Compound; System; Method; Remark; Result
interstitial C impurity in the Σ23 (5 -14 3)/(-5 -13 6) asymmetric boundary of bcc Mo, misorientation angle 40.5°; site ranked 3 of 82 from the most stable by a learned potential, 0.66 solute atoms per nm²; PBEsol + Landauer transport; the same calculation in r2SCAN missed its lab check on pure metals' clean boundaries; "specific resistance added to the clean boundary's 0.034 fΩ m²; specific resistance 0.926 fΩ m²; mean electron reflection probability (incident from the (5 -14 3) grain) 54.0 %; mean electron reflection probability (incident from the (-5 -13 6) grain) 53.5 %; Landauer conductance per area 0.5807 ×10¹⁵ S/m²"
Cu-substituted Σ5 (310)[001] STGB (Al site) of CsCl-type RuAl; 1.18 solute atoms per nm²; LAK + Landauer transport; "the same calculation in r2SCAN missed its lab check on pure metals' clean boundaries; may not be converged"; "specific resistance added to the clean boundary's 0.15 fΩ m²; specific resistance 2.72 fΩ m²; mean electron reflection probability 77.9 %; Landauer conductance per area 0.2869 ×10¹⁵ S/m²"
fcc Rh Σ3(112)[1-10] symmetric tilt GB with B solute; interstitial, 1.41 solute atoms per nm²; r²SCAN + Landauer transport; "this method missed its lab check on pure metals' clean boundaries; may not be converged"; "specific resistance added to the clean boundary's -0.005 fΩ m²; specific resistance 0.363 fΩ m²; mean electron reflection probability 45.6 %; Landauer conductance per area 1.257 ×10¹⁵ S/m²"
Cl at the Σ5 (210)[001] symmetric tilt grain boundary in fcc Cu; substituting for Cu, 3.5 solute atoms per nm²; PBEsol + Landauer transport; "the same calculation in r2SCAN missed its lab check on pure metals' clean boundaries; the solute changed the boundary's structure; may not be converged"; "specific resistance added to the clean boundary's 0.596 fΩ m²; specific resistance 0.735 fΩ m²; mean electron reflection probability 46.1 %; Landauer conductance per area 0.6263 ×10¹⁵ S/m²"
Co-decorated (11-21)[1-100] symmetric tilt grain boundary in hcp Ru; substituting for Ru, 4.77 solute atoms per nm²; LDA + Landauer transport; "the same calculation in r2SCAN missed its lab check on pure metals' clean boundaries; what a magnetic solute adds depends strongly on the functional; the functionals differ on the solute's moment; may not be converged; its magnetic state is unsure"; "specific resistance added to the clean boundary's 0.035 fΩ m²; specific resistance 0.430 fΩ m²; mean electron reflection probability 40.3 %; Landauer conductance per area 0.9379 ×10¹⁵ S/m²"
Cl on the Al site at the Σ5 (210)[001] symmetric tilt grain boundary of L1_2 Al3Sc; 0.89 solute atoms per nm²; LAK + Landauer transport; the same calculation in r2SCAN missed its lab check on pure metals' clean boundaries; "specific resistance added to the clean boundary's 0.23 fΩ m²; specific resistance 1.80 fΩ m²; mean electron reflection probability 50.8 %; Landauer conductance per area 0.2827 ×10¹⁵ S/m²"
P at the Σ3(111)[1-10] coherent twin boundary in fcc Ir; substituting for Ir, 5.21 solute atoms per nm²; LAK + Landauer transport; "the same calculation in r2SCAN missed its lab check on pure metals' clean boundaries; may not be converged"; "specific resistance added to the clean boundary's 0.511 fΩ m²; specific resistance 0.610 fΩ m²; mean electron reflection probability 53.2 %; Landauer conductance per area 0.8711 ×10¹⁵ S/m²"
Mo-substituted Σ5 (310)[001] STGB (Ni site) of CsCl-type NiAl; 3.86 solute atoms per nm²; PBEsol + Landauer transport; "the same calculation in r2SCAN missed its lab check on pure metals' clean boundaries; may not be converged"; "specific resistance added to the clean boundary's 0.24 fΩ m²; specific resistance 0.796 fΩ m²; mean electron reflection probability 44.5 %; Landauer conductance per area 0.5588 ×10¹⁵ S/m²"